Within DFT-PBEsol, MgPtZn in F-43m, No. 216 is found to have an elastic constant C11 of 125.0 GPa and an elastic constant C12 of 78.49 GPa.